First-principles data

When Ag3Cu2GaNi2 [Pmmm] ((001) in-plane biaxial strain of -1%) is calculated with PBE (remark: doubtful), the mean in-plane stress, positive in tension is -0.858 GPa.
When Pb3S5SeSn3 [Cm] ((001) in-plane biaxial strain of -4.5%) is calculated with PET-OMat-S (machine-learned potential), the mean in-plane stress, positive in tension is -3.141 GPa.